Simulation summary

crystal	space group	theory	formation energy per atom [eV atom⁻¹]
half-Heusler lithium zinc arsenide	No. 216	r²SCAN	-0.64
Ba2TlTaO6	No. 225	SCAN	-2.70
ZrRuAg2	No. 123	PET-OMat-S (machine-learned potential)	-0.11
TiPtO4	No. 109	r²SCAN	-1.96